Within DFT-PBEsol, Pd7Cu4In (space group P-1) (remark: doubtful: the average over energy may be far from the value at the Fermi level itself, and can even change the other way) is found to have an electronic DOS in a window of about ±0.4 eV centered on the Fermi energy of 0.632 states/eV per atom.
A sheet of AuCoF6 was studied in DFT-PBEsol, where its maximum spin magnetic moment on a single atom equals 2.824 μB.
ZnB2CrO6 (space group R-3) was studied in DFT-r2SCAN, where its unit cell dimension a equals 4.608 Å and its cell length c equals 14.34 Å.
Within DFT-r2SCAN, LaPdNiSb2 (space group P4/nmm) is found to have an atomic volume of 21.4 Å^3/atom.